V<sub>3</sub>O<sub>4</sub> (space group Fdd2, no. 43) was studied in r2SCAN+U, where its density equals 5.05 g/cm³, its energy above competing phases equals 19 meV/atom and its states at Fermi level equals 0.08 per eV per atom.

Fe7As (space group Im-3m) was studied in r²SCAN, where its largest atomic moment equals 2.86 μB, its magnetisation equals 2.25 T, its size of the spin polarisation at Fermi level equals 22 % and its lead of parallel spins over the best other order equals 234.1 meV per magnetic atom.